Simulation summary

Compound	Space group	Case	Theory	Calculated band gap [eV]
TaPt6Ga	P4/mmm	-	HSE03	0.00
ordered Ge1.5Si1.5N4	R3	(0001) biaxial strain, ε∥ = +1.5%, ε⊥ = 0	PBEsol	2.62